First-principles data

SCAN gives cubic LuIn3 (space group #221) (remark: doubtful) an average band velocity magnitude at E_F of 7.778 10⁵ m/s.

LDA predicts that cubic Ga3Te (space group #225) (remark: doubtful) has an average band velocity magnitude at E_F of 8.947 10⁵ m/s.

LDA (VWN)+SOC gives Al2PAs (space group R-3m) (remark: doubtful) an average band velocity magnitude at E_F of 7.759 10⁵ m/s.

LDA gives ZrN (space group P63/mmc) (-1% uniaxial strain along [0001]) (remark: doubtful) an average band velocity magnitude at E_F of 4.759 10⁵ m/s.

PBEsol gives hexagonal thulium monoantimonide (TmSb) (space group #194) an average band velocity magnitude at E_F of 0.680 10⁵ m/s, a spin polarization around the Fermi energy of -86.04 % and a maximum local spin moment of 1.440 μ_B.

BLYP gives cubic LiGa3 (space group #221) (remark: doubtful) an average band velocity magnitude at E_F of 10.99 10⁵ m/s.

PBEsol predicts that B2 AuLi (remark: doubtful) has an average band velocity magnitude at E_F of 8.984 10⁵ m/s.

rVV10 predicts that orthorhombic Sn2AsBr (space group #38) (at 2 GPa) has an average band velocity magnitude at E_F of 4.319 10⁵ m/s.

r2SCAN predicts that hexagonal NiPd (space group #187) (remark: doubtful) has an average band velocity magnitude at E_F of 2.385 10⁵ m/s.

RPBE gives cubic Li3Ge (space group #225) (on the lattice of In3Ge) an average band velocity magnitude at E_F of 5.103 10⁵ m/s.

optB88-vdW gives tetragonal AuBi3 (space group #123) (remark: doubtful) an average band velocity magnitude at E_F of 10.82 10⁵ m/s.

PBEsol gives cubic Ru2FePb (space group #225) an average band velocity magnitude at E_F of 3.736 10⁵ m/s, a VRH shear modulus G of 75.12 GPa, a modulus of elasticity (Hill average) of 201.2 GPa, an elastic stiffness c11 of 282.4 GPa, an elastic stiffness c12 of 171.6 GPa and an elastic stiffness c44 of 92.11 GPa.